DFT results

Q: What does GGA-PBEsol give for AuCuO2Rb2 in No. 12?
A: The lowest optical phonon frequency at Γ (imaginary shown as negative) is 36.00 1/cm.

Q: What does PET-MAD-S 1.6 (machine-learned potential) give for CdZn2O3 in Imm2?
A: The lowest optical phonon frequency at Γ (imaginary shown as negative) is 79.63 1/cm.

Q: What does GGA-PBEsol give for BiSb in No. 160 ((11-20) in-plane biaxial strain of +4.5%, no out-of-plane cell relaxation)?
A: The lowest optical phonon frequency at Γ (imaginary shown as negative) is 84.45 1/cm.

Task: estimate the r2SCAN+rVV10 result for Br2Ni in No. 166 ((0001) in-plane biaxial strain of +2.4%, no out-of-plane cell relaxation).
Answer: lowest optical phonon frequency at Γ (imaginary shown as negative) 104.2 1/cm

Task: estimate the r²SCAN result for Hg4S2SeTe in No. 156 (keeping the Cd4S2SeTe lattice).
Answer: lowest optical phonon frequency at Γ (imaginary shown as negative) 10.67 1/cm

Task: estimate the rev-vdW-DF2 result for MoSeTe3W in No. 156 ((0001)-plane biaxial strain: -2.25%).
Answer: lowest optical phonon frequency at Γ (imaginary shown as negative) 25.43 1/cm

Q: What does MACE-MPA-0 (machine-learned potential) give for IrPt in No. 166?
A: The lowest optical phonon frequency at Γ (imaginary shown as negative) is 88.31 1/cm.

Q: What does SevenNet-0 (machine-learned potential) give for HfO6SiZn2 in No. 146?
A: The lowest optical phonon frequency at Γ (imaginary shown as negative) is 83.49 1/cm.

Task: estimate the GGA-PBE result for MgCd2S2Se in P3m1.
Answer: lowest optical phonon frequency at Γ (imaginary shown as negative) 40.46 1/cm

Q: What does GGA-PBEsol give for Sn2GeSiO8 in Cmm2?
A: The lowest optical phonon frequency at Γ (imaginary shown as negative) is 131.7 1/cm, the one-third of the trace of the high-frequency dielectric tensor is 4.334 and the n_∞ (orientational average) is 2.082.

Task: estimate the rev-vdW-DF2 result for rock-salt BaSe in No. 225 ((001)-plane biaxial strain: +0.8%).
Answer: lowest optical phonon frequency at Γ (imaginary shown as negative) 101.9 1/cm

Task: estimate the PET-OMat-S+D3(BJ) (machine-learned potential) result for Al2AsSb in R3m (+0.8% biaxial strain in the (0001) plane).
Answer: lowest optical phonon frequency at Γ (imaginary shown as negative) 54.50 1/cm

Q: What does PET-OMat-S (machine-learned potential) give for N4Nb3Ta in No. 25 ((001) in-plane biaxial strain of +4.5%, no out-of-plane cell relaxation)?
A: The lowest optical phonon frequency at Γ (imaginary shown as negative) is 142.3 1/cm.

Task: estimate the GGA-PBEsol result for anti-CdCl2-type Cs2O.
Answer: lowest optical phonon frequency at Γ (imaginary shown as negative) 51.49 1/cm

Q: What does MACE-MPA-0 (machine-learned potential) give for CdCo2Fe in No. 123?
A: The lowest optical phonon frequency at Γ (imaginary shown as negative) is 120.2 1/cm.

Task: estimate the GGA-PBEsol result for rock-salt NTi in No. 225 ((001)-plane biaxial strain: +0.75%).
Answer: lowest optical phonon frequency at Γ (imaginary shown as negative) 512.4 1/cm